Simulation summary

β-Si3N4(0001) surface with 6.0 NH2 and 6.0 NH groups per nm², N atom (in C6H18N3Ti; bonded to 2 C and Ti; one of 3 alike) of the adsorbed product of the step N-H* + Ti(NMe2)4 → N-Ti(NMe2)3* + HNMe2, adsorption density 0.67 nm⁻² by PBEsol ΔSCF on r2SCAN+rVV10 geometries (remark: not checked against measurements; the product may have lower forms) -> core-level N 1s binding-energy shift (relative to N bonded to 2 C and Ti in gaseous Ti(NMe2)4) -0.79 eV
Ta(CH3O)3(NH3)* → Ta(CH3O)3(NH2)* + H* on the N-terminated ε-TaN(10-11) surface by harmonic transition-state theory on RPBE//rev-vdW-DF2 -> log10 of the forward rate constant in s⁻¹ (200 °C) 13.0, log10 of the forward rate constant in s⁻¹ (300 °C) 13.1, log10 of the forward rate constant in s⁻¹ (400 °C) 13.1, log10 of the backward rate constant in s⁻¹ (300 °C, per site at unit coverages) -4.8